Simulation summary

PBE0@PBE predicts that KLiTaNbS6 (No. 146) has a calculated lowest direct bandgap of 2.109 eV.
GLLB-SC gives PbGa2O4 (No. 9) ((001) biaxial strain, ε = -1.5%) a calculated lowest direct bandgap of 5.728 eV.